DFT results

At the PBE+D3(BJ) level, a freestanding sheet of ordered W$_{0.5}$Mo$_{0.5}$Te$_2$ [Pm, #6] (2-layer slab) shows a mean distance to the nearest neighbour of 2.740 Å, a height between the outermost atoms of 10.98 Å and a mean spacing of the layers of 6.824 Å.
According to PBEsol, the (11$\bar{2}$0) surface plane of ferroelectric LiTaO$_3$ (thickness t = 7.7 Å) has a mean distance to the nearest neighbour of 1.895 Å and a distance between the film's outermost nuclei of 7.636 Å.